First-principles data

Calculations on the (100) face of MnFe7 (space group Cmmm) (4.2 Å film) with DFT-r2SCAN yield a vacuum work function of 3.70 eV.
Calculations on Ba4Sr8MgIn3 (space group I4mm) with DFT-HSE06 yield an average DOS within approximately ±0.4 eV of the Fermi level of 0.796 states/eV per atom.
With PBEsol+DMFT, we obtain for the (001) face of Ti6MoCo5 (space group Immm) (6.3 Å film) a largest lasting magnetic moment of any d shell in the paramagnetic regime of 0.167 Bohr magnetons, an instantaneous d-shell moment (maximum over sites) of 1.705 Bohr magnetons and a mass enhancement m*/m of 1.266.
With DFT-PBEsol, we obtain for a platinum atom occupying a vanadium lattice site (Pt_V) in wakefieldite (YVO4) (25% Pt) a total spin moment per cell of 0.998 Bohr magnetons and a largest single-site spin moment (m_max) of 0.426 Bohr magnetons.